{"formula": "molybdenite (molybdenum disulfide)", "sg": "P63/mmc", "case": "Se-H pair (Se_S–H_i), 2H, expt. lattice, -1 charge state", "xc": "r²SCAN", "remark": "such values missed their lab check, which had only other elements", "initial-state S 2p binding-energy shift from the perfect crystal (one atom 6.5 Å from the defect's centre) [eV]": -0.32}